monoclinic RbAg₃Te₂ (No. 12) was studied in r²SCAN+rVV10, where its DOS effective mass of electrons mde equals 0.18 m_0, its minimum directional electron effective mass equals 0.13 m_0, its electron effective mass in the heaviest direction equals 0.24 m_0, its energy separation to the next conduction band at the CBM equals 0.83 eV, its DOS effective mass md* for holes equals 1.65 m_0 and its lowest hole effective mass in any crystal direction equals 0.19 m_0.
Within r²SCAN, orthorhombic ScRhH₃ (No. 62) is found to have a density ρ of 5.82 g/cm³, a formation energy ΔEcp relative to the most competing phases of 75 meV per atom, an atomisation energy per atom of 3.85 eV atom⁻¹ and a DOS at EF of 0.08 per eV per atom.
Within GGA-PBEsol, tetragonal Pd₂Al₃Ge₄ (No. 139) is found to have a net magnetic moment μ of 0.00 Bohr magnetons per atom.
Within r²SCAN+rVV10, monoclinic HgPdS₂ (No. 14) is found to have a calculated lowest direct bandgap of 1.19 eV.
Within r²SCAN+rVV10, tetragonal KRu₂As₂ (No. 139) is found to have an enthalpy of formation of -0.46 eV atom⁻¹.
Within r²SCAN, hexagonal Re₂Pt (No. 194) is found to have a density ρ of 21.20 g/cm³, a formation energy ΔEcp relative to the most competing phases of 131 meV per atom, an atomisation energy per atom of 7.03 eV atom⁻¹ and a DOS at EF of 0.57 per eV per atom.
monoclinic LiTmO₂ (No. 14) was studied in r²SCAN, where its atomic volume equals 12.1 Å3/atom.
Within PBEsol, quasi-harmonic to first order, B2 AgZn is found to have a direction-averaged linear CTE at 300 K from PBEsol of 21.8 ×10⁻⁶ K⁻¹ and an average Grüneisen parameter at 300 K (PBEsol) of 2.76.
trigonal Li₅H₃ (No. 164) was studied in r²SCAN, for the best-conducting or the mean polarisation, where its threshold energy for interband transitions to give ε″ = 1 (most conductive or averaged polarisation) equals 5.05 eV and its first plasmon energy Ep (best-conducting or mean polarisation) equals 2.77 eV.
rhombohedral ordered Rb₀.₇₅Na₀.₂₅F (No. 166) was studied in r²SCAN, where its ε_inf equals 2.03, its lowest optic-mode frequency ω_opt,min equals 54 1/cm, its frequency of the highest optical mode at the Γ point (LO–TO splitting included) equals 320 1/cm and its Na Einstein frequency (other atoms held fixed) equals 153 1/cm.
rhombohedral CsTaF₆ (No. 148) (gap: own, wavelength: 589, thickness: 500) was studied in r²SCAN, where its calculated absorption onset relative to the band gap equals 0.05 eV, its calculated Kane energy parameter of the lowest vertical band-to-band transition equals 0.00 eV, its polarization-dependent absorption edge shift equals 0.01 eV, its abs. coeff. (589 nm) equals 0.00 per μm, its theoretical maximum solar cell efficiency for a film 500 nm thick equals 0.0 % and its 589 nm refractive index equals 1.56.
MgInCl3 (R-3c) was studied in r²SCAN+rVV10, where its density ρ equals 3.39 g/cm³, its formation energy ΔEcp relative to the most competing phases equals 22 meV per atom and its atomisation energy per atom equals 3.40 eV atom⁻¹.
In the lab, PtO2 (α, P-3m1) shows a highest zone-centre phonon of 560 cm⁻¹ (Eg, highest of Raman-active modes only, Raman scattering). Within PET-MAD, harmonic (on a structure that the potential relaxed and DFT didn't), trigonal PtO₂ (No. 164) is found to have a lowest Γ-point optical phonon frequency from a machine-learned potential (negative if imaginary) of 491 1/cm, a ML-potential frequency of the top Gamma-point phonon excluding the LO shift of 558 1/cm, a MLIP-predicted frequency of the softest cell-doubling mode (negative for an unstable mode) of 20 1/cm, a most negative phonon frequency (MLIP, 0 if no imaginary modes) of 0 1/cm, a maximum phonon frequency (machine-learning potential) of 613 1/cm and an average phonon frequency from a machine-learning interatomic potential of 409 1/cm.
Within HSE, KGe3NbO9 (P-6c2) is found to have a calculated bandgap of 5.14 eV.
Within GGA-PBEsol, monoclinic Ba₅O₄(O₂) (No. 8) is found to have an atomic volume of 19.6 Å3/atom.
RhBe2 (Fd-3m) was studied in GGA-PBEsol, where its net magnetic moment μ equals 0.00 Bohr magnetons per atom.
When Nb2O5 (phase not stated) is measured, the formation enthalpy is -454 kcal/mol (298 K). orthorhombic Nb₂O₅ (No. 55) was studied in HSE, where its enthalpy of formation equals -2.70 eV atom⁻¹.
tetragonal BaPtSi₃ (No. 107) was studied in r²SCAN, where its r2SCAN square-wire resistivity ρ (w = 8 nm, T = 300 K) equals 38.9 micro-ohm cm.
Within r²SCAN, LiBa2AgH6 (P4/mmm) is found to have a density ρ of 4.89 g/cm³, a formation energy ΔEcp relative to the most competing phases of 26 meV per atom and an atomisation energy per atom of 2.73 eV atom⁻¹.
Experimentally, ZrNI (FeOCl type, Pmmn) has a density of 5.31 g/cm³ (X-ray density, X-ray powder diffraction). Within r²SCAN+rVV10, ZrNI (R-3m) is found to have a density ρ of 6.10 g/cm³, a formation energy ΔEcp relative to the most competing phases of 14 meV per atom and an atomisation energy per atom of 5.73 eV atom⁻¹.
rhombohedral PbBi₂PdSe₄ (No. 166) was studied in rev-vdW-DF2, where its net magnetic moment μ equals 0.00 Bohr magnetons per atom.
MgGeO2F2 (Cmmm) was studied in r²SCAN, where its density ρ equals 4.52 g/cm³, its formation energy ΔEcp relative to the most competing phases equals 126 meV per atom and its atomisation energy per atom equals 4.87 eV atom⁻¹.
Within r²SCAN+rVV10, cubic Ba₂ZrTiO₆ (No. 225) is found to have a density ρ of 6.21 g/cm³, a formation energy ΔEcp relative to the most competing phases of -2 meV per atom and an atomisation energy per atom of 6.82 eV atom⁻¹.
Within r²SCAN+rVV10, monoclinic NaY(IO₃)₄ (No. 9) is found to have a lowest zone-centre optical mode frequency of 42 1/cm, a frequency of the highest optical mode at the Γ point (LO–TO splitting included) of 852 1/cm and a smallest principal static dielectric constant of 10.25.
Within HSE06+D3, PTeI (R3m) is found to have an atomic volume of 27.7 Å3/atom.
orthorhombic CaMnAs₂ (No. 44) was studied in HSE, where its calculated bandgap equals 0.26 eV.
Within r²SCAN, Na2CuAs (Cmcm) is found to have an atomic volume of 20.7 Å3/atom.
tetragonal LiFeP (No. 129) was studied in r²SCAN+rVV10, where its enthalpy of formation equals -0.59 eV atom⁻¹.
Within GGA-PBEsol, Zr3ReIn2 (P4/mmm) is found to have an atomic volume of 20.3 Å3/atom.
Within r²SCAN+rVV10, orthorhombic CaHF (No. 62) is found to have an enthalpy of formation of -2.46 eV atom⁻¹.
Within r²SCAN+rVV10, tetragonal KAgBeF₄ (No. 82) is found to have a density ρ of 3.79 g/cm³, a formation energy ΔEcp relative to the most competing phases of 82 meV per atom and an atomisation energy per atom of 4.34 eV atom⁻¹.
LiInSi2As4 (I-4) was studied in r²SCANh, where its enthalpy of formation equals -0.34 eV atom⁻¹.